- GaKGeO4 [I-4], -1% axial strain in the [110] direction: r²SCAN electron effective mass 0.52 m_e
- GaTi4SiC2 [P-6m2]: HSE06 (remark: doubtful: it includes the strain energy of another functional's geometry) ΔH_f -0.91 eV per atom